Calculated properties

crystal & case & method & remark & electric quadrupole coupling constant C_Q of the O-17 nucleus [MHz] \\
\hline
amorphous InGaZnO4 of low density (5.53 g/cm³) & O atom (bonded to 2 In and 2 Ga at 1.90 to 2.26 Å), defect-free, quenched sample 8 & HSE06 on r²SCAN geometries & such values missed their lab check; a learned potential made the glass & 2.38 \\